Simulation summary

crystal  system  functional  d<sub>min</sub>(H_ads-Cu_surf) [angstrom]
atomic H adsorbed on bare Cu(100)  coverage 0.99 per nm²  rev-vdW-DF2  1.89